## FeNbTe3 (space group P21/m), (100) surface
DFT-r2SCAN results
E_vac − E_VBM: 4.86 eV

## ZnGeTeO6 (space group P312, trigonal), (0001)-oriented surface
DFT-r2SCAN results
E_vac − E_VBM: 7.89 eV

## Sc18Mo2PoO36 (space group P-3, trigonal), (0001)-oriented surface
DFT-r2SCAN results
E_vac − E_VBM: 6.89 eV

## Mg17CdZn18Se18S18 (space group P3m1), (11-20) surface
DFT-r2SCAN results
E_vac − E_VBM: 6.22 eV